DFT results

HSE06 ΔSCF on r2SCAN+rVV10 geometries gives a surface Hf atom (bonded to 6 O, and to O of the adsorbate; 3.2 Å below the adsorbate-free surface's top heavy atom) beside intact adsorbed SiMe3(OEt) on amorphous HfO2 surface at a coverage of 6.7 OH per nm² (coverage = 0.84/nm2) (remark: its lab check passed, but had no case like this; one small patch, and a learned potential made the glass; less sure for a transition metal in a compound) a Hf 4f7/2 core-level shift with respect to the substrate line of 0.35 eV. r2SCAN ΔSCF on r2SCAN+rVV10 geometries gives a Hf atom (in Cl3H2Hf2O3; bonded to 3 O, and to 2 O of the surface) of the adsorbed product of the step Hf-O-H* + HfCl4 → Hf-O-HfCl3* + HCl (earlier: HfCl4 binds at O-H and loses Cl as HCl, then H2O replaces the grafted group's Cl with OH, releasing HCl (three times)) on SiO2(101) (α-cristobalite, single SiOH: 4.9 nm⁻²) (coverage = 0.61/nm2) (remark: not checked against measurements; the product may have lower forms; less sure for a transition metal in a compound) a Hf 4f7/2 binding energy shift relative to Hf bonded to 4 Cl in gas-phase HfCl4 of -1.17 eV, a Hf 4f7/2 BE shift, initial-state part (reference: Hf bonded to 4 Cl in gas-phase HfCl4) of -0.82 eV and a Hf 4f7/2 BE shift due to final-state effects, referenced to Hf with 4 bonded Cl neighbors in HfCl4 vapor of -0.35 eV.